DFT results

- AgCuAsO4 (I-4): r2SCAN hole mass (harmonic mean over directions) 1.357 m_e, largest spin moment on one atom 0.660 μB
- InGaAl2Sb2As2 (Cm): PET-OMat-S (machine-learned potential) volume 28.3 Å³/atom
- SrCaMgSe3 (C2/c): r2SCAN density 4.156 g/cm³, mean distance to the nearest neighbour 2.855 Å, lattice constant a 7.287 Å, lattice constant b 12.51 Å, lattice constant c 7.279 Å, β of the conventional cell 110.4 °
- Ta3InB (Pm-3m): r2SCAN+SOC calculated band gap 0.00 eV
- Mg7In (Fm-3m): PBEsol Poisson's ratio (Hill average) 0.261, longitudinal speed of sound in a polycrystal 5.106 km/s, transverse speed of sound in a polycrystal 2.905 km/s, elastic Debye temperature 340.5 K
- Cd2HgSeTe2 (Imm2): r2SCAN energy of formation -0.46 eV/atom
- Sc2InYN4 (C2/m): v2-sregTM calculated band gap 1.05 eV
- Lu2Ni2Te (P-6m2): HSE12s calculated band gap 0.00 eV